## cubic BAs, O at the As position, charge -1, 2 unpaired electrons, O relaxed off the site, no free-carrier scattering
HSE06 (partly with r2SCAN force constants) + T-matrix and Boltzmann transport results
remark: the same calculation in r2SCAN missed its lab check on dopants that give free carriers; leaves out scattering by the defect's spin or reorientation; from a small supercell, whose images affect the defect strongly
lattice thermal conductivity at 300 K (1e17 defects/cm³): 1570 W/(m K)
lattice thermal conductivity at 300 K (1e18 defects/cm³): 1230 W/(m K)
lattice thermal conductivity at 300 K (1e19 defects/cm³): 455 W/(m K)
lattice thermal conductivity at 300 K (1e20 defects/cm³): 120 W/(m K)
lattice thermal conductivity at 300 K (1e21 defects/cm³): 40.0 W/(m K)

## 3C-SiC in No. 216, Au at the C position, charge +3, no free-carrier scattering, 1e20 defects/cm³
r2SCAN + T-matrix and Boltzmann transport results
remark: this method missed its lab check on dopants that give free carriers; the defect's scattering is probably a little low
lattice thermal conductivity at 300 K (with only the defect's force-constant change): 266 W/(m K)

## 3C-GaP, Mg at the Ga position, charge -1, no free-carrier scattering, 1e20 defects/cm³
PBEsol (partly with r2SCAN force constants) + T-matrix and Boltzmann transport results
remark: the same calculation in r2SCAN missed its lab check on dopants that give free carriers
lattice thermal conductivity at 300 K (with only the defect's mass change): 70.5 W/(m K)

## B3 AlSb, Cu at the Al position, charge -2, no free-carrier scattering, 1e20 defects/cm³
HSE06 (partly with r2SCAN force constants) + T-matrix and Boltzmann transport results
remark: the same calculation in r2SCAN missed its lab check on dopants that give free carriers
lattice thermal conductivity at 300 K (with only the defect's mass change): 55.1 W/(m K)

## corundum-type Ga2O3, Sn at the Ga position, charge +1, no free-carrier scattering, 1e20 defects/cm³, averaged over directions
PBEsol (partly with r2SCAN force constants) + T-matrix and Boltzmann transport results
remark: the same calculation in r2SCAN missed its lab check on dopants that give free carriers; the defect's scattering is probably a little low
lattice thermal conductivity at 300 K (free paths limited by boundaries to 20 nm): 5.55 W/(m K)
lattice thermal conductivity at 300 K (free paths limited by boundaries to 100 nm): 8.49 W/(m K)
lattice thermal conductivity at 300 K (free paths limited by boundaries to 1000 nm): 12.4 W/(m K)

## α-Al2O3 in R-3c, Au on Al's site, charge +2, no free-carrier scattering, 1e20 defects/cm³, averaged over directions
r2SCAN + T-matrix and Boltzmann transport results
remark: this method missed its lab check on dopants that give free carriers; the defect's scattering is probably a little low; may not be converged in the phonon mesh
lattice thermal conductivity at 300 K (free paths limited by boundaries to 20 nm): 10.3 W/(m K)
lattice thermal conductivity at 300 K (free paths limited by boundaries to 100 nm): 14.9 W/(m K)
lattice thermal conductivity at 300 K (free paths limited by boundaries to 1000 nm): 20.5 W/(m K)

## bixbyite In2O3 in No. 206, H at the O position, charge +1, no free-carrier scattering, 1e20 defects/cm³
PBEsol (partly with r2SCAN force constants) + T-matrix and Boltzmann transport results
remark: the same calculation in r2SCAN missed its lab check on dopants that give free carriers; rough, as an atom is too loosely held to be harmonic
lattice thermal conductivity at 300 K (with only the defect's mass change): 12.8 W/(m K)

## zinc-blende GeSi in F-43m, interstitial W, ordered model, neutral
PBEsol (partly with r2SCAN force constants) + T-matrix and Boltzmann transport results
remark: the same calculation in r2SCAN missed its lab check; from a small supercell, whose images affect the defect strongly; the real, disordered material conducts heat much less well; the force constants are rough
lattice thermal conductivity at 300 K (1e17 defects/cm³): 108 W/(m K)
lattice thermal conductivity at 300 K (1e18 defects/cm³): 102 W/(m K)
lattice thermal conductivity at 300 K (1e19 defects/cm³): 72.3 W/(m K)
lattice thermal conductivity at 300 K (1e20 defects/cm³): 31.1 W/(m K)
lattice thermal conductivity at 300 K (1e21 defects/cm³): 10.6 W/(m K)

## wurtzite GaN in P63mc, P on Ga's site, charge +2, no free-carrier scattering, 1e20 defects/cm³, averaged over directions
PBEsol (partly with r2SCAN force constants) + T-matrix and Boltzmann transport results
remark: the same calculation in r2SCAN missed its lab check on dopants that give free carriers; the defect's scattering is probably a little low
lattice thermal conductivity at 300 K (with only the defect's force-constant change): 153 W/(m K)

## beta-Si3N4, Be at the Si position, charge -2, no free-carrier scattering, averaged over directions
HSE06 (partly with r2SCAN force constants) + T-matrix and Boltzmann transport results
remark: the same calculation in r2SCAN missed its lab check on dopants that give free carriers; the defect's scattering is probably a little low; the change in the bonds probably reaches beyond the atoms calculated; this method makes the pure crystal's conductivity far too high
lattice thermal conductivity at 300 K (1e17 defects/cm³): 204 W/(m K)
lattice thermal conductivity at 300 K (1e18 defects/cm³): 204 W/(m K)
lattice thermal conductivity at 300 K (1e19 defects/cm³): 197 W/(m K)
lattice thermal conductivity at 300 K (1e20 defects/cm³): 160 W/(m K)
lattice thermal conductivity at 300 K (1e21 defects/cm³): 84.6 W/(m K)

## zinc-blende InP, Cu interstitial, charge +1, no free-carrier scattering
r2SCAN + T-matrix and Boltzmann transport results
remark: this method missed its lab check on dopants that give free carriers; the defect's scattering is probably a little low; rough, as an atom is too loosely held to be harmonic
lattice thermal conductivity at 300 K (1e17 defects/cm³): 63.7 W/(m K)
lattice thermal conductivity at 300 K (1e18 defects/cm³): 60.2 W/(m K)
lattice thermal conductivity at 300 K (1e19 defects/cm³): 46.9 W/(m K)
lattice thermal conductivity at 300 K (1e20 defects/cm³): 25.4 W/(m K)
lattice thermal conductivity at 300 K (1e21 defects/cm³): 12.2 W/(m K)

## c-BN, Ni interstitial, charge +2, 2 unpaired electrons, no free-carrier scattering
r2SCAN + T-matrix and Boltzmann transport results
remark: this method missed its lab check on dopants that give free carriers; the defect's scattering is probably a little low; leaves out scattering by the defect's spin or reorientation; rough, as a distortion around the defect is nearly unstable
lattice thermal conductivity at 300 K (1e17 defects/cm³): 809 W/(m K)
lattice thermal conductivity at 300 K (1e18 defects/cm³): 765 W/(m K)
lattice thermal conductivity at 300 K (1e19 defects/cm³): 562 W/(m K)
lattice thermal conductivity at 300 K (1e20 defects/cm³): 243 W/(m K)